{"compound": "LiFeAs", "space_group": "P4/nmm", "method": "PBEsol", "ρ_calc [g/cc]": 5.41, "DOS(EF) [per eV per atom]": 0.24}
{"compound": "Ta₇B₂", "space_group": "Pmmn", "method": "r2SCAN", "ρ_calc [g/cc]": 15.79, "energy above the lowest-energy combination of other phases [meV/atom]": 21, "cohesive energy Ec [eV atom⁻¹]": 7.96, "DOS(EF) [per eV per atom]": 0.71}
{"compound": "Ba3IrO5", "space_group": "P4bm", "method": "r2SCAN+rVV10", "ρ_calc [g/cc]": 7.04, "energy above the lowest-energy combination of other phases [meV/atom]": 10, "cohesive energy Ec [eV atom⁻¹]": 5.52}
{"compound": "Gd₄O₅", "space_group": "Iba2", "method": "r2SCAN", "ρ_calc [g/cc]": 7.34, "energy above the lowest-energy combination of other phases [meV/atom]": 45, "cohesive energy Ec [eV atom⁻¹]": 6.77}
{"compound": "In₃As₅F₁₂", "space_group": "Cc", "method": "r2SCAN+rVV10", "ρ_calc [g/cc]": 4.43, "energy above the lowest-energy combination of other phases [meV/atom]": 147, "cohesive energy Ec [eV atom⁻¹]": 3.71}
{"compound": "V₄MoS₈", "space_group": "Cm", "method": "r2SCAN", "ρ_calc [g/cc]": 4.14, "energy above the lowest-energy combination of other phases [meV/atom]": 66, "cohesive energy Ec [eV atom⁻¹]": 4.80, "DOS(EF) [per eV per atom]": 0.20}
{"compound": "Sr2FeAuS4", "space_group": "Cmc21", "method": "r2SCAN", "ρ_calc [g/cc]": 4.41, "energy above the lowest-energy combination of other phases [meV/atom]": 82, "cohesive energy Ec [eV atom⁻¹]": 4.29}
{"compound": "Cu₂BeO₄", "space_group": "Fd-3m", "method": "r2SCAN", "ρ_calc [g/cc]": 5.47, "energy above the lowest-energy combination of other phases [meV/atom]": 108, "cohesive energy Ec [eV atom⁻¹]": 4.47}
{"compound": "NiAsO₃", "space_group": "R-3", "method": "r2SCAN+U", "ρ_calc [g/cc]": 5.82, "energy above the lowest-energy combination of other phases [meV/atom]": 271}
{"compound": "RbBeSb", "space_group": "P6₃/mmc", "method": "r2SCAN+rVV10", "ρ_calc [g/cc]": 4.08, "energy above the lowest-energy combination of other phases [meV/atom]": 46, "cohesive energy Ec [eV atom⁻¹]": 2.84}
{"compound": "Bi₂Cu₂Se₅", "space_group": "R-3m", "method": "r2SCAN+rVV10", "ρ_calc [g/cc]": 6.99, "energy above the lowest-energy combination of other phases [meV/atom]": 23, "cohesive energy Ec [eV atom⁻¹]": 3.29, "DOS(EF) [per eV per atom]": 0.23}
{"compound": "Al₂RhO₅", "space_group": "P2₁/c", "method": "r2SCAN", "ρ_calc [g/cc]": 5.35, "energy above the lowest-energy combination of other phases [meV/atom]": 51, "cohesive energy Ec [eV atom⁻¹]": 5.73, "DOS(EF) [per eV per atom]": 0.08}
{"compound": "Sr₃Y₂Si₃", "space_group": "R-3m", "method": "r2SCAN", "ρ_calc [g/cc]": 3.00, "energy above the lowest-energy combination of other phases [meV/atom]": 203, "cohesive energy Ec [eV atom⁻¹]": 3.88, "DOS(EF) [per eV per atom]": 0.52}
{"compound": "Ba₂Si(BF₄)₂F₆", "space_group": "P-1", "method": "r2SCAN", "ρ_calc [g/cc]": 4.06, "cohesive energy Ec [eV atom⁻¹]": 5.39}
{"compound": "GeBPO₅", "space_group": "P2₁2₁2₁", "system": "non-spin-polarized", "method": "r2SCAN+rVV10", "ρ_calc [g/cc]": 2.97, "cohesive energy Ec [eV atom⁻¹]": 5.68}
{"compound": "Ru3B", "space_group": "P6322", "method": "r2SCAN", "ρ_calc [g/cc]": 10.59, "energy above the lowest-energy combination of other phases [meV/atom]": 348, "cohesive energy Ec [eV atom⁻¹]": 6.10, "DOS(EF) [per eV per atom]": 1.16}